Calculated properties

## wurtzite GaN (P63mc), Ti on Ga's site, charge 0, spin 1/2, about Cs symmetry
DD-PBE0 on HSE06 geometries results
net spin on all the Ga atoms: 0.06 electrons
net spin on all the N atoms: 0.07 electrons
net spin on all the Ti atoms: 0.87 electrons